Q: What does rev-vdW-DF2 give for the reaction IrCl(CO)3* + AlCl2* → Ir(CO)3* + AlCl3* on Al/Ir-terminated IrAl(110) (remark: this method puts whole depositions too far uphill)?
A: The Δ$_r$E for separately adsorbed species is -0.57 eV.

Task: estimate the scalar-relativistic CCSD(T) result for a pair of neutral Ga and Bi atoms in vacuum (lowest electronic state found, relative to the separate atoms) (remark: not checked against measurements; lacks spin-orbit coupling, which matters here).
Answer: interaction energy at a separation of 1.8 Å 5.048 eV, interaction energy at a separation of 2 Å 1.206 eV, interaction energy at a separation of 2.2 Å -0.361 eV and interaction energy at a separation of 2.4 Å -1.136 eV

Q: What does r²SCAN give for a Zn atom (neighbours O at 1.94, 1.99 and 2.01 Å; H at 1.69 Å; nearest metal Zn at 2.88 Å; 1.69 Å from the defect) at interstitial H (charge -1; as H on metal; nearest metals Zn at 1.7 Å, Zn at 1.9 Å, In at 2.2 Å, Ga at 2.7 Å and Ga at 3.1 Å) in amorphous InGaZnO4 (cooled at 3 K/ps) (remark: such values missed their lab check; a learned potential made the glass; usually not the lowest form at this charge; includes a lasting rearrangement of the glass)?
A: The ⁶⁷Zn C_Q is -20.5 MHz and the quadrupolar asymmetry parameter η$_Q$ is 0.60.

Task: estimate the r²SCAN+rVV10 result for the ligand transfer F* + AlCl(CH3)2 → CH3* + AlFCl(CH3), which hands CH3 to a top Al atom (originally bonded to 3 O and 3 F) on fluorinated α-Al2O3(0001), with 15.3 F per nm² (1.37 nm² cell) (remark: not checked against measurements; a surface atom is also pulled from its site; the product has a lower form).
Answer: overall reaction energy, separated reactants to separated products 2.35 eV and E$_{des}$(product) 1.79 eV